* lonsdaleite (carbon), (10$\bar{1}$1) slab, 4.8 Å film with H-terminated surfaces: DFT (PBE) distance between the film's outermost nuclei other than H 4.752 Å, shortest distance between two atoms other than H 1.528 Å
* wurtzite SiGe (11$\bar{2}$0) surface, 5.9 Å film with H-terminated surfaces: DFT (PBEsol) distance between the film's outermost nuclei other than H 3.861 Å, shortest distance between two atoms other than H 2.389 Å